Simulation summary

PBEsol gives TlCu4Se3 (space group P4/mmm) a heat of formation of -0.2 eV atom⁻¹. PBE gives BaK2S2 (space group P-3m1) an electron band mass of 0.33 m0. PBE predicts that CdZn4O5 (space group Imm2) (on the lattice of MgZn4O5) has a calculated band gap Eg of 0.5 eV. rSCAN predicts that silver thiogallate (space group R3m) (remark: doubtful: it includes the strain energy of another functional's geometry) has a relative energy vs. the I-42d polymorph of 165.9 meV/atom.